Computed values

formula, symmetry, case, theory, remark, result
rhombohedral InGaSeTe, #160, "ultrathin sheet, 1 layer", PBE+D3(BJ), doubtful, electron affinity χ 4.42 eV
ferroelectric LiNbO3, #161, "Ta on the Nb site, 1 in 8", PBEsol, -, "a-axis length 5.134 Å; c lattice constant 13.81 Å; ⟨d_NN⟩ (dopant site, 6-fold coordination) 1.995 Å; relative change in mean atomic volume 0.014 %"